Computed values

Within GGA-PBEsol, BaCd2F8Sr (No. 8) (remark: doubtful: the cell and its end members may not have kept one structure) is found to have a mixing energy relative to BaCdF4 and SrCdF4 in the Cmc21 structure of 3.183 meV per atom.